{"formula": "a shorted capacitor of wurtzite Al0.67Sc0.33N (0001) between Mo(110) electrodes", "case": "8 cation planes thick, ordered alloy with zigzag chains of the rarer cation, bcc Mo strained to fit the film, abrupt single-domain model, with 1 N removed and 1 O added for each outermost cation at its top interface, polarized away from the top interface", "xc": "r2SCAN+rVV10", "remark": "not checked against measurements", "through-thickness electric field in the film (positive along P, negative against it) [MV/cm]": 2.8}
{"formula": "zirconium(III) nitride (ZrN)", "sg": "Fm-3m, no. 225", "case": "uniaxial tension along [111] superimposed on a constant hydrostatic pressure of 4 GPa, other stress components relaxed, stress and strain relative to the hydrostatic state", "xc": "r2SCAN meta-GGA", "transverse strain perpendicular to the loading direction and to [1-10] at 1% tensile strain [%]": -0.3, "transverse strain perpendicular to the loading direction and to [1-10] at 2.5% tensile strain [%]": -0.7, "transverse strain perpendicular to the loading direction and to [1-10] at 5% tensile strain [%]": -1.4, "transverse strain perpendicular to the loading direction and to [1-10] at 7.5% tensile strain [%]": -2.0, "transverse strain perpendicular to the loading direction and to [1-10] at 10% tensile strain [%]": -2.5, "transverse strain perpendicular to the loading direction and to [1-10] at 12.5% tensile strain [%]": -3.0}
{"formula": "cubic indium monophosphide", "sg": "F-43m, no. 216", "case": "Ru incorporated on the In sublattice (Ru_{In}), spin state with total moment 0 μB for defect charge +1 and 1 μB for defect charge 0", "xc": "HISS", "mass-weighted atomic displacement between the relaxed +1 and 0 charge states [amu^½ Å]": 2.53, "largest single-atom relaxation between charge states +1 and 0 [Å]": 0.15}
{"formula": "bilayer of SnSSe (Se-Sn-S from the bottom) on SnSSe (S-Sn-Se from the bottom) in AbC BcA stacking", "case": "stacking sequence read from the bottom up, capital letters denote anions", "xc": "DFT-LDA", "remark": "not checked against measurements", "VB edge position relative to E_vac on the upper side [eV]": -6.369, "conduction band minimum relative to the top vacuum level [eV]": -5.875}
{"formula": "α-cristobalite SiO2(101) with 4.9 single silanols per nm²", "case": "band of the bend of CH bonded to two C and Ru (mixed with the C-C stretch of CH bonded to two C and Ru; the highest in wavenumber of 5 such; 2 modes per cell) at the reacting site before the step O-Ru(C5H5)* + HCOOH → O-Ru(O2CH)* + CpH (earlier: RuCp2 binds at O-H and loses Cp as CpH), 1.6 nm² cell", "xc": "r2SCAN+rVV10", "contrib. of named motion to band [%]": 56}
{"formula": "amorphous InGaZnO4 with 2 F substituted for each O at 3.4 per nm², from the bare surface", "case": "recoil ejection of GaF from the surface, kick along the outward normal to the group GaF as a whole with ligands that it shared with its neighbours, which has 2 Ga-O, 2 Ga-F and 1 F-Zn bonds to the surface and whose Ga lies 1.52 Å below the highest atom, 1.16 nm² cell at 0 K, one trajectory after a recoil of 14.89 eV, the departing fragment being the kicked atoms with any ligands that hung on them, less any that have broken away", "xc": "r2SCAN molecular dynamics", "remark": "a learned potential made the glass", "surface-normal kinetic energy of the escaping fragment at 9.38 fs [eV]": 12.78, "surface-normal kinetic energy of the escaping fragment at 20.16 fs [eV]": 9.37, "surface-normal kinetic energy of the escaping fragment at 32.39 fs [eV]": 7.09, "surface-normal kinetic energy of the escaping fragment at 45.83 fs [eV]": 5.19, "surface-normal kinetic energy of the escaping fragment at 61.88 fs [eV]": 3.19, "surface-normal kinetic energy of the escaping fragment at 83.93 fs [eV]": 1.30}
{"formula": "hydroxylated anatase TiO2(001) at a terminal OH coverage of 4.7 nm⁻²", "case": "surface O atom (bonded to Ti, and to Si of the adsorbate; accepting an H bond from O; 0.1 Å above the adsorbate-free surface's top heavy atom) beside the adsorbed product of the step O-H* + SiH3(NiPr2) → O-SiH3* + HNiPr2, surface concentration Γ = 0.78 nm⁻²", "xc": "r2SCAN+rVV10", "remark": "the real surface's full reconstruction is left out; the product may have lower forms", "oxygen–titanium bond length [Å]": 1.84, "O–Si(ads) bond length [Å]": 1.66, "H···A contact length of the accepted hydrogen bond (D = O) [Å]": 1.64}
{"formula": "isolated slab with 6 metal-atom layers built from bulk ferroelectric Pca21 Hf0.5Zr0.5O2 in the (001) orientation", "case": "polar axis ∥ c, Hf–Zr alternating planes, 1×2 cell, 2(OH⁻ on +P face + H⁺ on −P face), 1 Be on Hf and 1 V_O per 53 Å² cell, dopants at the +P surface, in its outermost cation layer", "xc": "one-shot HSE06 on r2SCAN+rVV10 orbitals and geometries", "remark": "not checked against measurements; includes a lasting rearrangement of the host; sensitive to the arrangement of H; the k-mesh can miss a band edge", "ionisation energy of the positively polarised face [eV]": 7.59, "ionisation potential at the negatively polarised face [eV]": 6.45, "electron affinity E_vac − EC on the side with positive bound polarization charge [eV]": 2.45, "electron affinity E_vac − EC on the side with negative bound polarization charge [eV]": 1.32, "computed band gap (counting any surface states) [eV]": 5.13}
{"formula": "dissociation of adsorbed CH3NC(CH3)O into adsorbed CH3CNCH3 and O on Cu(111)", "xc": "harmonic transition-state theory on rev-vdW-DF2", "remark": "this method missed its lab check on barriers", "log10 of the forward rate coefficient in s⁻¹ at 200 °C": -6.3, "log10 of the forward rate coefficient in s⁻¹ at 300 °C": -3.0, "log10 of the forward rate coefficient in s⁻¹ at 400 °C": -0.7, "log10 kb (s⁻¹ per site, unit coverages) at 300 °C": 7.6}
{"formula": "Mo(211) surface carrying 16.5 adsorbed nitrogen atoms per nm², with no termination before adsorption", "case": "reaction N(g) → N(surface), cell area 0.97 nm²", "xc": "r2SCAN+rVV10", "remark": "this method missed its lab check; a rebuilt layer, which a real surface needn't reach; its electronic state is in doubt; r2SCAN+rVV10's magnetism here may be an artefact", "mean ΔE_rxn from zero up to this coverage [eV]": -6.15}
{"formula": "a-In–Ga–Zn–O with cation ratio In:Ga:Zn = 2:1:2", "case": "Zn atom (bonded to 4 O; 3.29 Å from the defect) at two interstitial H from a split H2 (charge 0; as one H on metal and a hydroxyl; the metals nearest to either H are Zn at 1.6 Å, In at 2.7 Å, In at 2.8 Å, Zn at 2.8 Å and In at 3.1 Å)", "xc": "r2SCAN meta-GGA", "remark": "not checked against measurements; a learned potential made the glass; with the core hole its sign may differ", "initial-state Zn 1s core-level shift (CLS) from the mean Zn binding energy in the defect-free film [eV]": -0.02, "initial-state ΔBE(Zn 1s) vs. the same atom without the defect [eV]": -0.09}
{"formula": "gaseous Sn(Me-amd)2", "case": "name: bis(N,N'-dimethylacetamidinato)tin", "xc": "PBE0-D3(BJ)//ωB97X-D3(BJ)", "remark": "not checked against measurements; the ion is at best metastable", "VDE of the rearranged anion [eV]": 1.63}
{"formula": "Al_Zr point defect close to the interface of amorphous ZrO2 on amorphous Al2O3", "case": "layer: amorphous ZrO2, distance from interface 1: 1.3 Å, bonded atoms: 7 O", "xc": "HSE06 hybrid DFT", "remark": "one site in one model; a metastable level; involves a charge at which the stack's own anions bond to each other; not converged with the cell's size; this method missed its lab check", "(+1/0) charge transition level above the a-ZrO2 VBM [eV]": 2.45, "Ec − E(+1/0), amorphous ZrO2 [eV]": 2.61, "(+1/0) charge transition level above the a-Al2O3 VBM [eV]": 2.50, "Ec − E(+1/0), amorphous Al2O3 [eV]": 2.94}
{"formula": "luzonite Ga0.75Al0.25As", "sg": "P-43m, no. 215", "case": "Pt interstitial (Pt_{i}), ordered alloy", "xc": "HSE06 hybrid DFT", "remark": "a lower state may be missing; this method missed its lab check on levels", "PL band width W(300 K) for electron capture by the +1 state [eV]": 0.24}
{"formula": "clean MgO(100) surface", "case": "ordered monolayer of the sulfonic acid C8H18O3S (R-SO3H → RSO3* + H*, R = octyl, H* on a surface anion), 3.25 molecules/nm², 2 per cell", "xc": "rev-vdW-DF2", "remark": "this kind of calculation missed its lab check; such tilts were far too large", "average tilt of the tails away from the perpendicular to the surface [°]": 52}
{"formula": "gas-phase dissociation SiMe3(hfac)⁺ (in loosely held pieces) → SiMe3 + hfac⁺ (rearranged)", "case": "hfac: hexafluoroacetylacetonato", "xc": "ωB97M-V//ωB97X-D3(BJ)", "remark": "not checked against measurements", "dissociation energy at 0 K [eV]": 6.20}